compound, symmetry, case, method, remark, result
double perovskite LiBa2ReO6, -, valence-band holes, r2SCAN with spin–orbit coupling, -, Seebeck coefficient α for a doping density of 1e+18/cm³ at 600 K 843 μV/K; Seebeck coefficient α for a doping density of 1e+19/cm³ at 600 K 645 μV/K; Seebeck coefficient α for a doping density of 1e+20/cm³ at 600 K 446 μV/K; Seebeck coefficient α for a doping density of 1e+21/cm³ at 600 K 248 μV/K
tetragonal AgAlGeTe4, "I-4, no. 82", valence-band holes, HSE06 with spin–orbit coupling, -, Seebeck coefficient α for a doping density of 1e+18/cm³ at 600 K 502 μV/K; Seebeck coefficient α for a doping density of 1e+19/cm³ at 600 K 314 μV/K; Seebeck coefficient α for a doping density of 1e+20/cm³ at 600 K 175 μV/K; Seebeck coefficient α for a doping density of 1e+21/cm³ at 600 K 85 μV/K
AuSeO3, P-1, holes, r2SCAN with spin–orbit coupling, "The undoped crystal's own electrons and holes change the coefficient by 10 μV/K or more up to 10¹⁸ per cm³ at 900 K, and the second set's often at heavier doping and lower temperature too. Those values hang on the gap, and on giving electrons and holes the same relaxation time. r2SCAN usually makes a gap too narrow. HSE06 gives these bands a gap of 2.17 eV", Seebeck coefficient α for a doping density of 1e+18/cm³ at 600 K 768 μV/K; Seebeck coefficient α for a doping density of 1e+19/cm³ at 600 K 569 μV/K; Seebeck coefficient α for a doping density of 1e+20/cm³ at 600 K 371 μV/K; Seebeck coefficient α for a doping density of 1e+21/cm³ at 600 K 175 μV/K
monoclinic Tl2Se3, "C2/c, no. 15", valence-band holes, r2SCAN with spin–orbit coupling, "The undoped crystal's own electrons and holes change the coefficient by 10 μV/K or more up to 10¹⁸ per cm³ at 600 K and up to 10¹⁹ at 900 K, and the second set's often at heavier doping and lower temperature too. Those values, of which some even have their sign reversed, hang on the gap, and on giving electrons and holes the same relaxation time. r2SCAN usually makes a gap too narrow. HSE06 gives these bands a gap of 0.97 eV", Seebeck coefficient α for a doping density of 1e+18/cm³ at 600 K 658 μV/K; Seebeck coefficient α for a doping density of 1e+19/cm³ at 600 K 489 μV/K; Seebeck coefficient α for a doping density of 1e+20/cm³ at 600 K 297 μV/K; Seebeck coefficient α for a doping density of 1e+21/cm³ at 600 K 146 μV/K
tetragonal BaSr3Bi2O, "I4mm, no. 107", electron transport, HSE06 with spin–orbit coupling, -, Seebeck coefficient α for a doping density of 1e+18/cm³ at 600 K -413 μV/K; Seebeck coefficient α for a doping density of 1e+19/cm³ at 600 K -224 μV/K; Seebeck coefficient α for a doping density of 1e+20/cm³ at 600 K -86 μV/K
triclinic Sb8Se3S9, "P-1, no. 2", electron transport, r2SCAN with spin–orbit coupling, -, Seebeck coefficient α for a doping density of 1e+18/cm³ at 600 K -598 μV/K; Seebeck coefficient α for a doping density of 1e+19/cm³ at 600 K -400 μV/K; Seebeck coefficient α for a doping density of 1e+20/cm³ at 600 K -205 μV/K; Seebeck coefficient α for a doping density of 1e+21/cm³ at 600 K -37 μV/K
monoclinic CsBiO2, "C2/c, no. 15", valence-band holes, r2SCAN with spin–orbit coupling, -, Seebeck coefficient α for a doping density of 1e+18/cm³ at 600 K 767 μV/K; Seebeck coefficient α for a doping density of 1e+19/cm³ at 600 K 569 μV/K; Seebeck coefficient α for a doping density of 1e+20/cm³ at 600 K 371 μV/K; Seebeck coefficient α for a doping density of 1e+21/cm³ at 600 K 174 μV/K
rhombohedral MoO3, "R3c, no. 161", valence-band holes, r2SCAN with spin–orbit coupling, -, Seebeck coefficient α for a doping density of 1e+18/cm³ at 600 K 865 μV/K; Seebeck coefficient α for a doping density of 1e+19/cm³ at 600 K 667 μV/K; Seebeck coefficient α for a doping density of 1e+20/cm³ at 600 K 468 μV/K; Seebeck coefficient α for a doping density of 1e+21/cm³ at 600 K 270 μV/K
cubic HgCd3Se4, "P-43m, no. 215", valence-band holes, r2SCAN with spin–orbit coupling, "The undoped crystal's own electrons and holes change the coefficient by 10 μV/K or more up to 10¹⁸ per cm³ at 600 K and up to 10¹⁹ at 900 K, and the second set's often at heavier doping and lower temperature too. Those values, of which some even have their sign reversed, hang on the gap, and on giving electrons and holes the same relaxation time. r2SCAN usually makes a gap too narrow. HSE06 gives these bands a gap of 0.94 eV", Seebeck coefficient α for a doping density of 1e+18/cm³ at 600 K 526 μV/K; Seebeck coefficient α for a doping density of 1e+19/cm³ at 600 K 409 μV/K; Seebeck coefficient α for a doping density of 1e+20/cm³ at 600 K 223 μV/K; Seebeck coefficient α for a doping density of 1e+21/cm³ at 600 K 96 μV/K
tetragonal AgBiMo2O8, "I-4m2, no. 119", electron transport, r2SCAN with spin–orbit coupling, -, Seebeck coefficient α for a doping density of 1e+18/cm³ at 600 K -720 μV/K; Seebeck coefficient α for a doping density of 1e+19/cm³ at 600 K -522 μV/K; Seebeck coefficient α for a doping density of 1e+20/cm³ at 600 K -326 μV/K; Seebeck coefficient α for a doping density of 1e+21/cm³ at 600 K -141 μV/K
rhombohedral Ba3Lu4O9, "R32, no. 155", electron transport, HSE06 with spin–orbit coupling, -, Seebeck coefficient α for a doping density of 1e+18/cm³ at 600 K -622 μV/K; Seebeck coefficient α for a doping density of 1e+19/cm³ at 600 K -427 μV/K; Seebeck coefficient α for a doping density of 1e+20/cm³ at 600 K -252 μV/K; Seebeck coefficient α for a doping density of 1e+21/cm³ at 600 K -124 μV/K
tetragonal SrZrO3, "I4/mcm, no. 140", valence-band holes, HSE06 with spin–orbit coupling, -, Seebeck coefficient α for a doping density of 1e+18/cm³ at 600 K 818 μV/K; Seebeck coefficient α for a doping density of 1e+19/cm³ at 600 K 620 μV/K; Seebeck coefficient α for a doping density of 1e+20/cm³ at 600 K 422 μV/K; Seebeck coefficient α for a doping density of 1e+21/cm³ at 600 K 229 μV/K
orthorhombic Rb3IO5, "Cmcm, no. 63", electron transport, HSE06 with spin–orbit coupling, -, Seebeck coefficient α for a doping density of 1e+18/cm³ at 600 K -508 μV/K; Seebeck coefficient α for a doping density of 1e+19/cm³ at 600 K -312 μV/K; Seebeck coefficient α for a doping density of 1e+20/cm³ at 600 K -136 μV/K
PrNbO4, C2/c, holes, r2SCAN with spin–orbit coupling, -, Seebeck coefficient α for a doping density of 1e+18/cm³ at 600 K 770 μV/K; Seebeck coefficient α for a doping density of 1e+19/cm³ at 600 K 572 μV/K; Seebeck coefficient α for a doping density of 1e+20/cm³ at 600 K 374 μV/K; Seebeck coefficient α for a doping density of 1e+21/cm³ at 600 K 186 μV/K
BaCa2MgSi2O8, P-3m1, electrons, HSE06 with spin–orbit coupling, -, Seebeck coefficient α for a doping density of 1e+18/cm³ at 600 K -476 μV/K; Seebeck coefficient α for a doping density of 1e+19/cm³ at 600 K -281 μV/K; Seebeck coefficient α for a doping density of 1e+20/cm³ at 600 K -117 μV/K
monoclinic Ag2In2SiS6, "Cc, no. 9", valence-band holes, r2SCAN with spin–orbit coupling, -, Seebeck coefficient α for a doping density of 1e+18/cm³ at 600 K 671 μV/K; Seebeck coefficient α for a doping density of 1e+19/cm³ at 600 K 474 μV/K; Seebeck coefficient α for a doping density of 1e+20/cm³ at 600 K 284 μV/K; Seebeck coefficient α for a doping density of 1e+21/cm³ at 600 K 132 μV/K